DFT results

PBEsol + Landauer transport run on N at the Σ = 9 (114)[1-10] symmetric tilt grain boundary in bcc Mo, interstitial solute, areal density 1.19 nm⁻² (remark: the same calculation in r2SCAN missed its lab check on pure metals' clean boundaries) finished: specific resistance added to the clean boundary's = 0.004 fΩ m², specific resistance = 0.845 fΩ m², mean electron reflection probability = 51.8 %, Landauer conductance per area = 0.6124 ×10¹⁵ S/m²
r2SCAN + Landauer transport run on S at the Σ19 (331)[1-10] symmetric tilt grain boundary in fcc Cu, interstitial solute, areal density 0.9 nm⁻² (remark: this method missed its lab check on pure metals' clean boundaries; may not be converged) finished: specific resistance added to the clean boundary's = 0.093 fΩ m², specific resistance = 0.347 fΩ m², mean electron reflection probability = 28.7 %, Landauer conductance per area = 0.8246 ×10¹⁵ S/m²
r2SCAN + Landauer transport run on ruthenium replacing aluminum at a Σ9 (221)/[1-10] symmetrical tilt grain boundary in RuAl with the CsCl structure, solute coverage 3.75 atoms/nm² (remark: this method missed its lab check on pure metals' clean boundaries; may not be converged) finished: specific resistance added to the clean boundary's = 0.619 fΩ m², specific resistance = 1.47 fΩ m², mean electron reflection probability = 66.9 %, Landauer conductance per area = 0.4557 ×10¹⁵ S/m²
LAK + Landauer transport run on N_i at the asymmetric 70° GB (10 -6 -4 1)/(8 -6 -2 -9), hcp Ru, MLIP stability rank 16/130 (rank 1 most stable), solute coverage 0.99 atoms/nm² (remark: the same calculation in r2SCAN missed its lab check on pure metals' clean boundaries) finished: specific resistance added to the clean boundary's = -0.011 fΩ m², specific resistance = 0.754 fΩ m², mean electron reflection probability (incident from the (10 -6 -4 1) grain) = 51.4 %, mean electron reflection probability (incident from the (8 -6 -2 -9) grain) = 57.3 %, Landauer conductance per area = 0.7210 ×10¹⁵ S/m²
PBEsol + spin-orbit coupling + Landauer transport run on P at the Σ3(111)[1-10] symmetric tilt CTB of fcc Ir, replacing Ir, 5.21 solute atoms per nm² (remark: the same calculation in r2SCAN missed its lab check on pure metals' clean boundaries; may not be converged) finished: specific resistance added to the clean boundary's = 0.505 fΩ m², specific resistance = 0.643 fΩ m², mean electron reflection probability = 53.9 %, Landauer conductance per area = 0.8380 ×10¹⁵ S/m²
r2SCAN + Landauer transport run on Σ3 (112)[1-10] symmetric tilt grain boundary of CsCl-structured NiAl with substitutional Ti on Al sites, solute coverage 2.49 atoms/nm² (remark: this method missed its lab check on pure metals' clean boundaries; may not be converged) finished: specific resistance added to the clean boundary's = 0.267 fΩ m², specific resistance = 0.558 fΩ m², mean electron reflection probability = 36.9 %, Landauer conductance per area = 0.6610 ×10¹⁵ S/m²